Li₂CdSiSe₄ (I4̄, no. 82)
functional: PET-OMat-S+D3(BJ) (machine-learned potential)
enthalpy of formation: -0.82 eV per atom

MoPd₂ (Cmcm, no. 63)
functional: DFT-PBEsol
enthalpy of formation: -0.14 eV per atom

CuBO₂ (I4̄2d, no. 122)
functional: RPA@r²SCAN
enthalpy of formation: -1.70 eV per atom

MoPtNi₂ (I4/mmm, no. 139)
functional: DFT (r2SCAN)
enthalpy of formation: -0.11 eV per atom

ordered Zn₀.₂₅Cd₀.₇₅O (Pm3̄m, no. 221)
functional: DFT (LDA)
enthalpy of formation: -1.25 eV per atom

EuIrGe₂ (R3̄m, no. 166)
functional: MACE-MPA-0 (machine-learned potential)
enthalpy of formation: -0.62 eV per atom

LaNi₄Ge (Cmmm, no. 65)
functional: DFT (LDA)
enthalpy of formation: -0.50 eV per atom

Y₄ScInN₆ (Pm, no. 6)
functional: DFT (r2SCAN)
enthalpy of formation: -1.63 eV per atom

Mo2Ru4CuAl (R-3m)
functional: hybrid DFT (HSE06)
enthalpy of formation: -0.26 eV per atom

Zr₂VC₃ (Immm, no. 71)
functional: DFT (r2SCAN)
enthalpy of formation: -0.76 eV per atom

LaPdSi (P6₃/mmc, no. 194)
functional: PET-MAD-S 1.6 (machine-learned potential)
enthalpy of formation: -1.00 eV per atom

TaMo₂ (Fd3̄m, no. 227)
functional: DFT (r2SCAN)
enthalpy of formation: 0.04 eV per atom